DFT (PBE) predicts that a sheet of HfSn3S4Se4 (remark: doubtful: the gap is so narrow that the bands may be inverted) has an electron band mass of 0.31 mₑ.